Am2 Nb2 O7 in Cmc21, #36 / r²SCAN / average Bader volume of Am: 19.4 Å3 / average Bader volume of Nb: 9.3 Å3 / average Bader volume of O: 13.3 Å3
C13H11FeNO in P-1, #2 / r2SCAN+rVV10 / average Bader volume of N: 23.3 Å3 / average Bader volume of H: 6.0 Å3 / average Bader volume of Fe: 10.1 Å3 / average Bader volume of C: 10.0 Å3 / average Bader volume of O: 18.4 Å3
SrIn(BF4)F2 in P1 / r2SCAN+rVV10 / average Bader volume of Sr: 17.2 Å3 / average Bader volume of In: 36.0 Å3 / average Bader volume of B: 1.0 Å3 / average Bader volume of F: 15.9 Å3
Ga1 Ta1 Zr1 in Ima2, #46 / r²SCAN / average Bader volume of Zr: 15.3 Å3 / average Bader volume of Ta: 21.1 Å3 / average Bader volume of Ga: 18.6 Å3
Cu1 Ni6 Rh5 in Cmmm, #65 / r²SCAN / average Bader volume of Ni: 10.6 Å3 / average Bader volume of Rh: 14.4 Å3 / average Bader volume of Cu: 10.9 Å3
Au2 Ca5 In1 in I4/mcm, #140 / r²SCAN / average Bader volume of Ca: 17.0 Å3 / average Bader volume of Au: 41.4 Å3 / average Bader volume of In: 67.0 Å3
H5 Rh1 Sr2 in I4mm, #107 / r²SCAN / average Bader volume of Sr: 19.4 Å3 / average Bader volume of Rh: 24.0 Å3 / average Bader volume of H: 9.5 Å3
YbRh2Si2 in I4/mmm / r²SCAN / average Bader volume of Yb: 15.0 Å3 / average Bader volume of Rh: 19.0 Å3 / average Bader volume of Si: 14.1 Å3
Ag1 Fe13 Pr6 in I4/mcm, #140 / r²SCAN / average Bader volume of Pr: 25.8 Å3 / average Bader volume of Fe: 15.0 Å3 / average Bader volume of Ag: 34.5 Å3
Fe2 Ru1 Ta1 in P4mm, #99 / r²SCAN / average Bader volume of Ta: 13.3 Å3 / average Bader volume of Fe: 12.3 Å3 / average Bader volume of Ru: 17.3 Å3
Pd1 Si3 Sr2 in P6/mmm, #191 / r²SCAN / average Bader volume of Sr: 19.1 Å3 / average Bader volume of Pd: 26.8 Å3 / average Bader volume of Si: 24.5 Å3
Ba3SrCa4 in I4/mmm / r²SCAN / average Bader volume of Ba: 45.8 Å3 / average Bader volume of Sr: 37.1 Å3 / average Bader volume of Ca: 62.7 Å3
BaRh2Sn2 in I4/mmm / r²SCAN / average Bader volume of Ba: 26.7 Å3 / average Bader volume of Rh: 22.5 Å3 / average Bader volume of Sn: 24.9 Å3
In2 Mg2 S1 Se4 in P-3m1, #164 / r2SCAN+rVV10 / average Bader volume of Mg: 6.1 Å3 / average Bader volume of In: 20.4 Å3 / average Bader volume of Se: 34.5 Å3 / average Bader volume of S: 32.6 Å3
Mg1 Np1 Pd6 in P4/mmm, #123 / r²SCAN / average Bader volume of Np: 17.3 Å3 / average Bader volume of Mg: 5.6 Å3 / average Bader volume of Pd: 18.0 Å3
Ag2 Br9 K3 Ni1 in P21/m, #11 / r2SCAN+U+rVV10 / average Bader volume of K: 23.0 Å3 / average Bader volume of Ag: 17.1 Å3 / average Bader volume of Ni: 11.0 Å3 / average Bader volume of Br: 34.7 Å3
V5Ga2Si in I4/mcm / r²SCAN / average Bader volume of V: 11.8 Å3 / average Bader volume of Ga: 16.3 Å3 / average Bader volume of Si: 18.9 Å3
Np1 O6 Rb2 Sr2 in C2/m, #12 / r2SCAN+U / average Bader volume of Rb: 26.7 Å3 / average Bader volume of Sr: 17.6 Å3 / average Bader volume of Np: 14.3 Å3 / average Bader volume of O: 17.7 Å3
tetragonal CeC2 in I4/mmm / r²SCAN / average Bader volume of Ce: 18.7 Å3 / average Bader volume of C: 13.9 Å3
Mg2Ni2AuZn5 in P4/mbm / r²SCAN / average Bader volume of Mg: 6.0 Å3 / average Bader volume of Ni: 16.7 Å3 / average Bader volume of Au: 23.4 Å3 / average Bader volume of Zn: 15.6 Å3
Ga1 I6 Rb5 in C2/m, #12 / r2SCAN+rVV10 / average Bader volume of Rb: 30.4 Å3 / average Bader volume of Ga: 27.8 Å3 / average Bader volume of I: 61.3 Å3
As1 La1 O1 Se2 in P4/nmm, #129 / r2SCAN+rVV10 / average Bader volume of La: 19.0 Å3 / average Bader volume of As: 19.7 Å3 / average Bader volume of O: 12.6 Å3 / average Bader volume of Se: 29.6 Å3
Ba2 Li2 O6 Te1 in R-3m, #166 / r²SCAN / average Bader volume of Li: 3.0 Å3 / average Bader volume of Ba: 23.1 Å3 / average Bader volume of Te: 8.2 Å3 / average Bader volume of O: 14.8 Å3
SbTeSe3 in P21/m / r2SCAN+rVV10 / average Bader volume of Sb: 27.2 Å3 / average Bader volume of Te: 33.0 Å3 / average Bader volume of Se: 32.5 Å3